* Ag2BeGeS4 (space group I-4), (110) surface, ending in half a plane of AgBe over S, from the bulk band edges: DFT-HSE06 electron affinity (EA) 3.77 eV
* Y2ScN3 (10-12) surface (space group P-3m1, trigonal), Y2ScN3 termination above Y2ScN3, from the bulk band edges: DFT-HSE06 electron affinity (EA) 2.79 eV